O-Ru(EtCp)* on amorphous Ta₂O₅ (4.7 OH nm⁻²) formed from Ru(EtCp)2 and O-H* by EtCpH elimination, reaction Ru(EtCp)* + H2 → RuH(EtCp)* + H* (with that H on an atom that held the fragment), lateral cell area 1.27 nm², under 10 Pa of gas by transition-state theory on ωB97M-V//r²SCAN+rVV10 (remark: not checked against measurements; one patch of a glass that a learned potential made; the adsorbed molecule has a nearly broken bond; the product can fall back, so it assumes a further step that takes 1 s; the slab has a lower form) → log10 of the net turnover frequency in s⁻¹ at 150 °C, neglecting competing reactions -14.8, log10 of the net turnover frequency in s⁻¹ at 250 °C, neglecting competing reactions -14.0, log10 of the net turnover frequency in s⁻¹ at 350 °C, neglecting competing reactions -13.5, log10 of the net turnover frequency in s⁻¹ at 450 °C, neglecting competing reactions -13.1
ZnInGaO₄ (R3m, rhombohedral), Rh incorporated on the Zn sublattice by HSE06 hybrid DFT → shortest Rh–O bond length, q = +3 1.81 angstrom, Rh displacement from the ideal lattice site, charge state +3 0.21 angstrom, shortest Rh–O bond length, q = +2 1.89 angstrom, Rh displacement from the ideal lattice site, charge state +2 0.22 angstrom, shortest Rh–O bond length, q = +1 2.02 angstrom, Rh displacement from the ideal lattice site, charge state +1 0.18 angstrom
methylated amorphous SiO2 (a model of SiOCH), with 2.8 Si-CH3 and 1.4 OH per nm², reaction O-H* + MoCl5 → O-MoCl4* + HCl at a full inhibitor layer of butylphosphonic acid (bound by BuPO3H2 + OH* → PC4H10O3* + H2O; 0.7 per nm²), 1.45 nm² cell, gas at 10 Pa by transition-state theory on HSE06-D3(BJ)//r²SCAN+rVV10 (remark: not checked against measurements; one patch of a glass that a learned potential made; the slab may have a lower form; with estimated vibrations) → log10 of the net turnover frequency in s⁻¹ at 250 °C, neglecting competing reactions -16.5, log10 of the net turnover frequency in s⁻¹ at 400 °C, neglecting competing reactions -12.4, log10 of the net turnover frequency in s⁻¹ at 550 °C, neglecting competing reactions -10.3
hexafluoroacetylacetone (enol) adsorbed on Si0.5Ge0.5(100)-(2×1), with one H on each dimer atom, associative (non-dissociative) adsorption at 0.82 nm⁻² by RPBE-D3//r²SCAN+rVV10 (remark: not checked against measurements; one random arrangement of the alloy; at best metastable, as a reacted form is lower in r2SCAN+rVV10) → adsorption energy, negative when adsorption is favourable -0.28 eV
substitutional chlorine impurity (Cl_O) in amorphous In-Ga-Zn-O of composition In:Ga:Zn = 3:1:1, O site with Zn–O = 2.07 Å and In–O = 2.12, 2.16, 2.22 Å before defect formation, EF = E_CBM, chemical potentials from ½Cl₂ and ½O₂ by HSE06 (relaxed in HSE06) (remark: a learned potential made the glass; not checked against measurements; one site in one model) → defect formation energy E^f[X^q] for q = +1 2.16 eV
Si(100)-(2×1), with one H on each dimer atom, reaction Si-H* + Hf(NMe2)4 → Si-NMe2* + HfH(NMe2)3 (Hf(NMe2)4 = tetrakis(dimethylamido)hafnium) at a full inhibitor layer of butylphosphonic acid (bound by BuPO3H2 + H* → PC4H10O3* + H2; 5.1 per nm²), less one molecule per cell,, 1.18 nm² cell, gas at 10 Pa by transition-state theory on r²SCAN+rVV10 (remark: not checked against measurements; a structure isn't fully relaxed; a surface atom is drawn up, over an unknown barrier; from a constrained structure, not a true saddle; other bonds change too; the final products' energy is unknown; with estimated vibrations) → log10 of the net turnover frequency in s⁻¹ at 150 °C, neglecting competing reactions -52.4, log10 of the net turnover frequency in s⁻¹ at 250 °C, neglecting competing reactions -43.6, log10 of the net turnover frequency in s⁻¹ at 350 °C, neglecting competing reactions -37.5
gas-phase reaction Hf(N(CH3)2)3Cp + cyclo[NHSiH2NHSiH2] → Hf(cyclo[NSiH2NHSiH2])(N(CH3)2)3 + CpH, second reactant: a molecular model of a silazane ring of two Si; surface modeled: silicon nitride by transition-state theory with Eckart tunneling on r²SCAN-D4//ωB97X-D3(BJ) (remark: not checked against measurements; a structure keeps a stray imaginary mode) → log10 of the high-pressure-limit rate constant (cm³ molecule⁻¹ s⁻¹) at 100 °C -27.1, log10 of the high-pressure-limit rate constant (cm³ molecule⁻¹ s⁻¹) at 200 °C -24.8, log10 of the high-pressure-limit rate constant (cm³ molecule⁻¹ s⁻¹) at 300 °C -23.3, log10 of the high-pressure-limit rate constant (cm³ molecule⁻¹ s⁻¹) at 400 °C -22.2
freestanding rutile-type GeO₂ (P42/mnm) nanosheet with (101) faces and a thickness of 6 cation layers, 2×1 supercell, 1 H₂O adsorbed on each surface per 46 Å² cell by r²SCAN+rVV10 (remark: not checked against measurements) → cation sublattice layer spacing L1–L2 (L1 at the surface, both faces averaged) 2.386 angstrom, cation sublattice layer spacing L2–L3 (L1 at the surface, both faces averaged) 2.418 angstrom, cation sublattice layer spacing L3–L4 (L1 at the surface, both faces averaged) 2.404 angstrom
Zn–Nb pair (neutral atoms, isolated), lowest electronic state found, relative to the separated-atom limit by scalar-relativistic MP2 (remark: not checked against measurements) → interaction energy at a separation of 1.8 Å 4.672 eV, interaction energy at a separation of 2 Å 1.775 eV, interaction energy at a separation of 2.2 Å 0.435 eV, interaction energy at a separation of 2.4 Å -0.236 eV, interaction energy at a separation of 2.6 Å -0.451 eV
a-Si₃N₄ with 4.3 NH₂/nm² and 4.3 NH/nm², reaction [C5H7O2]* + Mo(PhEt)2 → [C5H7O2]Mo(PhEt)* + PhEt (Mo(PhEt)2 = bis(ethylbenzene)molybdenum) at a full inhibitor layer of acetylacetone (enol) (bound by Hacac + NH2* → C5H7O2* + NH3; 3.4 per nm²), lateral cell area: 1.16 nm² by HSE06-D3(BJ)//r²SCAN+rVV10 (remark: not checked against measurements; its edge-sharing tetrahedra may be unusually reactive; one patch of a glass that a learned potential made; the slab has a lower form) → energy of the separated products relative to the separated reactants 1.48 eV
gas-phase oxidative addition of HI to Co(CO)₂(NO) to form CoHI(CO)₂(NO) by ωB97X-D3(BJ) (remark: spin-contaminated; the path may end in a higher isomer of the product) → I–H distance in the product (broken bond) 4.01 angstrom, residual I···H Mayer bond order in the product after cleavage of that bond 0.04, r(Co–I) for the bond formed in the product 2.55 angstrom, Co-I Mayer BO (bond formed, product) 0.82, r(Co–H) for the bond formed in the product 1.46 angstrom, Co-H Mayer BO (bond formed, product) 0.77
bare C54-TiSi2(001), reaction MoO2Cl2 → MoO2Cl* + Cl* at a full inhibitor layer of aniline (bound by aniline → C6H6N* + H*; 4.5 per nm²), 1.57 nm² cell by r²SCAN+rVV10 (remark: not checked against measurements; from a constrained structure, not a true saddle; the slab has a lower form; the top may be a constrained point on the way into the layer) → transition-state energy relative to the separated reactants 0.30 eV
amorphous In-Ga-Zn-O (In:Ga:Zn = 2:2:1), In atom (bonded to 5 O; to 4 O without the defect; 3.89 Å from the defect) at interstitial H (charge -1; as H on metal; nearest metals Ga at 1.5 Å, Ga at 2.5 Å, In at 2.6 Å, In at 3.0 Å and In at 3.1 Å) by LAK on r²SCAN geometries (remark: such values missed their lab check, which had only other elements; a learned potential made the glass; usually not the lowest form at this charge; includes a lasting rearrangement of the glass) → ¹¹⁵In C_Q -224 MHz
an interstitial N2 molecule in amorphous In-Ga oxide (In:Ga = 1:1), at a site beside a void where it rests at charge 0 as an N2 molecule, with N bonded to In at 2.44 Å, and N bonded to In at 2.47 Å, Fermi level at the conduction band minimum, against N2 gas by r2SCAN meta-GGA (remark: a learned potential made the glass; not checked against measurements; without dispersion; one site in one model; includes a lasting rearrangement of the glass) → defect formation energy E^f[X^q] for q = 0 1.85 eV
BAs (F4̄3m, cubic) by RPBE → a-axis length 4.839 angstrom [experimental value: a = 4.777 Å (cubic, 298 K)]
amorphous In-Ga-Zn oxide (In:Ga:Zn = 2:1:1), In atom (neighbours O at 2.06, 2.15, 2.20, 2.22 and 2.52 Å; nearest metal Ga at 3.04 Å; 1.91 Å from the defect) with the most spin in its sphere at an O vacancy (charge +1; the missing O was bonded to 3 In and 1 Ga; nearest metals In at 1.9 Å, Ga at 2.2 Å, In at 2.7 Å, In at 3.4 Å and In at 3.6 Å) by r2SCAN meta-GGA (remark: not checked against measurements; a learned potential made the glass; this method's Ga and In couplings were 30 to 70% too small in two measured radicals; the isotropic part lacks core polarization; this form is never the stable one in HSE06) → isotropic part of the ¹¹⁵In hyperfine tensor 1977 MHz, principal value of A(¹¹⁵In) with the smallest magnitude 1911 MHz, ¹¹⁵In hyperfine coupling tensor principal component (intermediate in magnitude) 1918 MHz, principal ¹¹⁵In hyperfine coupling constant of greatest magnitude 2103 MHz
W (Im3̄m, cubic), Sn on a lattice site by r2SCAN meta-GGA (remark: the same calculation in PBEsol missed its lab check) → defect relaxation volume 3.6 Å³, rate of change of formation energy with (110) in-plane biaxial tensile strain -86 meV/%, slope of defect formation energy vs. axial tensile strain, uniaxial stress in the [100] direction -34 meV/%
Cl at the Σ19 (116) symmetric tilt grain boundary about [11̄0] in bcc Mo, one segregated atom for every 0.61 nm² of boundary by r2SCAN meta-GGA (remark: only its sign was checked against measurements) → Rice-Wang change in work of separation per solute atom, solute at its most stable site on either fracture surface (negative if embrittling) -3.35 eV, solute-induced change in work of separation, with the solute at its most stable site on either fracture surface -0.88 J/m^2
gas-phase ligand exchange Cu(dmap)2 + SiH2Cl2 → Cu(dmap)Cl + SiH2ClOCH(CH2N(CH3)2)(CH3), dmap: 1-dimethylamino-2-propoxide by PW6B95-D3(BJ)//ωB97X-D3(BJ) (remark: not checked against measurements) → enthalpy of reaction at 298 K -40.4 kJ/mol
tetragonal (P42/nmc) ZrO2, clamped to the polar phase's (001) plane at +2% biaxial strain, in its own lowest orientation by HSE06 on r²SCAN+rVV10 geometries (remark: the same calculation in r2SCAN+rVV10 missed its lab check; the tetragonal cell is distorted, and is tetragonal only on average) → ΔE relative to the polar Pca2_1 film -47.5 meV per formula unit
(2×2)-O/Ru(0001) (0.25 ML, hcp hollow), surface O atom (bonded to 3 Ru, and to Hf of the adsorbate; 0.1 Å above the adsorbate-free surface's top heavy atom) beside intact adsorbed Hf(OMe)4, surface coverage 0.99 nm⁻² by r²SCAN on r²SCAN+rVV10 geometries → Bader atomic charge q(O) in the electronic ground state -1.02 e, Bader charge on core-ionised O, counting the hole's positive charge -0.73 e
AlI on Al-terminated Al₃Ti(110) by rev-vdW-DF2 (remark: this method missed its lab check on binding energies) → harmonic free energy of adsorption at 10 Pa and 200 °C -0.98 eV, harmonic free energy of adsorption at 10 Pa and 300 °C -0.73 eV, harmonic free energy of adsorption at 10 Pa and 400 °C -0.49 eV
MgCp2 adsorbed on hydroxylated anatase TiO2(001), with 4.7 terminal OH per nm², associative (non-dissociative) adsorption at 0.78 nm⁻² by r²SCAN+rVV10 (remark: partly dissociated, with a bond stretched by over 18%; the real surface's reconstruction is left out) → net Bader charge of the adsorbate 0.35 e, VL shift upon adsorption -0.30 eV
reaction HMe-amd* → Me-amd* + H* on Si-terminated NiSi2(111), HMe-amd: N,N'-dimethylacetamidine, Me-amd: N,N'-dimethylacetamidinate by harmonic transition-state theory on RPBE//rev-vdW-DF2 → log10 of the forward rate coefficient in s⁻¹ at 200 °C 5.5, log10 of the forward rate coefficient in s⁻¹ at 300 °C 6.8, log10 of the forward rate coefficient in s⁻¹ at 400 °C 7.7, log10 of the reverse rate coefficient in s⁻¹ per surface site at 300 °C, for unit coverages of the reacting species 4.9, log10 γ at 300 °C, γ = reaction probability per gas-surface collision -8.2